Simulation summary

HfSnS3Se [Imm2], P substituting for S (site 1 of 3), 1 in 12 / SCAN / computed gap between the highest occupied and lowest unoccupied levels: 0.000 eV
Cs3MnI5 [No. 140], neutral I_i, 36-atom cell / DFT (PBEsol) / computed gap between the highest occupied and lowest unoccupied levels: 0.858 eV
Cd4Zn2SeTe5 [No. 1], Al_Cd (site 3 of 4), 1 in 8 / DFT-LDA / computed gap between the highest occupied and lowest unoccupied levels: 0.000 eV
WMo3S6Te2 [No. 156], Cr_Mo (site 1 of 3), 1 in 9 / vdW-DF2 / computed gap between the highest occupied and lowest unoccupied levels: 0.169 eV
OsCl4 [No. 65], Bi_Os, 1 in 6 / HSE06+D3(BJ) / computed gap between the highest occupied and lowest unoccupied levels: 0.360 eV / total spin magnetic moment of the cell: 3 μB / largest on-site spin moment: 1.388 μB
Ge9Si7 [R3m], neutral Ge vacancy (site 6 of 9), 48-atom cell / r2SCAN meta-GGA / computed gap between the highest occupied and lowest unoccupied levels: 0.000 eV
Ga5AlAs2Sb4 [No. 25], neutral Cu_i, 24-atom cell / HSE06 hybrid DFT / computed gap between the highest occupied and lowest unoccupied levels: 0.000 eV
SiGe [No. 160], neutral v_Si (site 5 of 8), 48-atom cell / DFT (PBEsol) / computed gap between the highest occupied and lowest unoccupied levels: 0.000 eV
BeLa3LuS7 [No. 173], Br_S (site 1 of 3), 1 in 14 / SOGGA / computed gap between the highest occupied and lowest unoccupied levels: 0.000 eV
Zr3RuZn2 [P-3m1] / HSE06 hybrid DFT / computed gap between the highest occupied and lowest unoccupied levels: 0.027 eV
SnSi7Ge8 [P3m1] / DFT-LDA / computed gap between the highest occupied and lowest unoccupied levels: 0.070 eV
K2SrSnBr6 [No. 146], Te_Br (site 2 of 2), 16.7% Te / r2SCAN meta-GGA / computed gap between the highest occupied and lowest unoccupied levels: 0.000 eV
BaAlBO3F2 [No. 176], neutral v_B, 48-atom cell / DD-r2SCANH / computed gap between the highest occupied and lowest unoccupied levels: 5.568 eV / total spin magnetic moment of the cell: 3 μB / largest on-site spin moment: 0.856 μB
Ag3CuF8 [R-3m], neutral Cu-on-Ag antisite, 24-atom cell / PBE0 / computed gap between the highest occupied and lowest unoccupied levels: 0.000 eV / total spin magnetic moment of the cell: 0.000 μB / largest on-site spin moment: 1.176 μB
Pb4SnSeTe4 [No. 166], In_Sn, 1 in 4 / HSE06 hybrid DFT / computed gap between the highest occupied and lowest unoccupied levels: 0.000 eV
M'-LuTaO4 [No. 13], Mo_Lu, 1 in 4 / HSE06 hybrid DFT / computed gap between the highest occupied and lowest unoccupied levels: 3.093 eV / total spin magnetic moment of the cell: 3 μB / largest on-site spin moment: 2.519 μB